tantalum vanadium antimonide TaV4Sb4 (space group I4/m, tetragonal) by r2SCAN → density of states at the Fermi level with spin-orbit coupling 0.41 per eV per atom
calcium platinum aluminum germanide Ca2Pt4Al3Ge (space group P-4m2, tetragonal) by r2SCAN → density of states at the Fermi level with spin-orbit coupling 0.52 per eV per atom
Ta2Ni2Rh intermetallic (space group P4/mbm, tetragonal) by r2SCAN → density of states at the Fermi level with spin-orbit coupling 0.34 per eV per atom, cohesive energy including spin-orbit coupling 6.27 eV atom⁻¹
Ru4AuGa5 intermetallic (space group P4/mmm, tetragonal) by r2SCAN → density of states at the Fermi level with spin-orbit coupling 0.61 per eV per atom
hafnium zirconium indium nitride HfZr2InN (space group P4/mmm, tetragonal) by r2SCAN → density of states at the Fermi level with spin-orbit coupling 0.69 per eV per atom
Mg2Ag6Sn intermetallic (space group C2/m, monoclinic) by r2SCAN → density of states at the Fermi level with spin-orbit coupling 0.25 per eV per atom
Ba2Ag3AuBi4 intermetallic (space group P-4m2, tetragonal) by r2SCAN+rVV10 → density of states at the Fermi level with spin-orbit coupling 0.34 per eV per atom
Hf4Ru5Al (space group P4/mmm) by r2SCAN → density of states at the Fermi level with spin-orbit coupling 0.19 per eV per atom, cohesive energy including spin-orbit coupling 6.67 eV atom⁻¹
Y3Ag2Sn (space group Cmmm) by r2SCAN → density of states at the Fermi level with spin-orbit coupling 0.78 per eV per atom
Ca2LaSb2 (space group P-3m1) by r2SCAN+rVV10 → density of states at the Fermi level with spin-orbit coupling 0.68 per eV per atom
LaMnSb2 (space group P4/nmm) by r2SCAN+rVV10 → density of states at the Fermi level with spin-orbit coupling 0.24 per eV per atom
PSc4SiTe2 (space group P2/m, monoclinic) by r2SCAN → density of states at the Fermi level with spin-orbit coupling 0.33 per eV per atom
cobalt rhodium antimonide CoRhSb2 (space group P-3m1, trigonal) by r2SCAN → density of states at the Fermi level with spin-orbit coupling 0.48 per eV per atom
strontium rhodium antimonide Sr2Rh3Sb2 (space group C2/m, monoclinic) by r2SCAN → density of states at the Fermi level with spin-orbit coupling 0.55 per eV per atom
thallium tantalum sulfide TlTa2S4 (space group Imm2, orthorhombic) by r2SCAN → density of states at the Fermi level with spin-orbit coupling 0.32 per eV per atom
Ce3ThU2N6 (space group C2/m) by r2SCAN → density of states at the Fermi level with spin-orbit coupling 0.73 per eV per atom
Mg2Ag5Au5 (space group C2/m) by r2SCAN → density of states at the Fermi level with spin-orbit coupling 0.25 per eV per atom
SrPt4Bi12 intermetallic (space group Im-3, cubic) by r2SCAN+rVV10 → density of states at the Fermi level with spin-orbit coupling 0.52 per eV per atom
lanthanum bismuth arsenide La5BiAs4 (space group R-3m, rhombohedral) by r2SCAN+rVV10 → density of states at the Fermi level with spin-orbit coupling 0.16 per eV per atom
cesium terbium uranium sulfide Cs3Tb2US6 (space group C2/m, monoclinic) by r2SCAN+rVV10 (remark: 4f levels left out) → density of states at the Fermi level with spin-orbit coupling 0.13 per eV per atom
Sc5Hf intermetallic (space group Amm2, orthorhombic) by r2SCAN → density of states at the Fermi level with spin-orbit coupling 1.10 per eV per atom, cohesive energy including spin-orbit coupling 4.32 eV atom⁻¹
YHfFe4 (space group F-43m) by r2SCAN → density of states at the Fermi level with spin-orbit coupling 0.30 per eV per atom, cohesive energy including spin-orbit coupling 4.84 eV atom⁻¹
Ce2Np2S7 (space group Imm2) by r2SCAN → density of states at the Fermi level with spin-orbit coupling 0.80 per eV per atom
La2Ag2Sn intermetallic (space group P4/mbm, tetragonal) by r2SCAN → density of states at the Fermi level with spin-orbit coupling 0.60 per eV per atom
Ir2ZrSn intermetallic (space group P63/mmc, hexagonal) by r2SCAN → density of states at the Fermi level with spin-orbit coupling 0.56 per eV per atom
radium hafnium arsenide RaHfAs2 (space group R-3m, rhombohedral) by r2SCAN+rVV10 → density of states at the Fermi level with spin-orbit coupling 0.14 per eV per atom
YRhSbO (space group P4/nmm) by r2SCAN → density of states at the Fermi level with spin-orbit coupling 0.43 per eV per atom
nickel chromium telluride Ni3CrTe4 (space group P-43m, cubic) by r2SCAN → density of states at the Fermi level with spin-orbit coupling 0.67 per eV per atom
MgTi5Ir6 intermetallic (space group Immm, orthorhombic) by r2SCAN → density of states at the Fermi level with spin-orbit coupling 0.76 per eV per atom, cohesive energy including spin-orbit coupling 6.16 eV atom⁻¹
AsPd6Sr2Te (space group Pmmn, orthorhombic) by r2SCAN → density of states at the Fermi level with spin-orbit coupling 0.35 per eV per atom
gadolinium gold germanide Gd2AuGe (space group Amm2, orthorhombic) by r2SCAN → density of states at the Fermi level with spin-orbit coupling 0.53 per eV per atom
LiIr3O8 (space group P21/c) by r2SCAN → density of states at the Fermi level with spin-orbit coupling 0.34 per eV per atom, cohesive energy including spin-orbit coupling 4.68 eV atom⁻¹